Computed values

Task: estimate the r2SCAN+rVV10 result for VSiTe (P4/nmm).
Answer: field gradient Vzz (V) -2.68 ×10²¹ V/m², field gradient's asymmetry (V) 0.02, quadrupole coupling size (V) 3.37 MHz, highest NQR line (V) 0.722 MHz, field gradient Vzz (Si) -3.44 ×10²¹ V/m² and field gradient's asymmetry (Si) 0.05

Q: What does DFT-r2SCAN give for Ba6Pd2Pt (Pnnm)?
A: The field gradient Vzz (Pd) is -0.71 ×10²¹ V/m², the field gradient's asymmetry (Pd) is 0.36, the quadrupole coupling size (Pd) is 11.4 MHz and the highest NQR line (Pd) is 3.33 MHz.

Task: estimate the DFT-r2SCAN result for Y3GaAl2 (P-3m1).
Answer: field gradient Vzz (Ga) 0.88 ×10²¹ V/m², field gradient's asymmetry (Ga) 0.00, quadrupole coupling size (Ga) 3.65 MHz, highest NQR line (Ga) 1.82 MHz, field gradient Vzz (Al) -0.16 ×10²¹ V/m² and field gradient's asymmetry (Al) 0.00

Task: estimate the r2SCAN+rVV10 result for BiMnSn2Se5 (Cmc21).
Answer: field gradient Vzz (Bi) 6.44 ×10²¹ V/m², field gradient's asymmetry (Bi) 0.65, quadrupole coupling size (Bi) 65.7 MHz, highest NQR line (Bi) 10.6 MHz, field gradient Vzz (Mn) -3.32 ×10²¹ V/m² and field gradient's asymmetry (Mn) 0.39